crystal & theory & dTS(Rh-C), breaking bond [Å] & absolute value of the transition-state imaginary frequency, frozen slab [cm^-1] & net Bader charge of the adsorbate at the transition state [e] & zero-point energy correction to the forward activation energy [eV] \\
\hline
*Rh(CH₂CHCH) → *Rh + *CH₂CHCH on Rh(100) & rev-vdW-DF2 & 2.49 & 210 & -0.27 & -0.03 \\